Simulation summary

With transition-state theory on r²SCAN+rVV10, we obtain for the reaction OH* + BuPO3H2 → O2P(OH)Bu* + H2O (BuPO3H2 = butylphosphonic acid) on methylated a-SiO2 representing SiOCH, with surface densities of 2.8 nm⁻² for Si-CH3 and 1.4 nm⁻² for OH (1.45 nm² cell, gas at 10 Pa) (remark: not checked against measurements; one patch of a glass that a learned potential made; the slab may have a lower form) an Arrhenius-form activation energy for release of the gaseous product from the surface at 250 °C of 0.42 eV, a log10 of the prefactor of desorption of the gaseous product in s⁻¹ at 250 °C of 15.2 and a 250 °C desorption rate constant of the gaseous product, as log10(k/s⁻¹) of 11.2.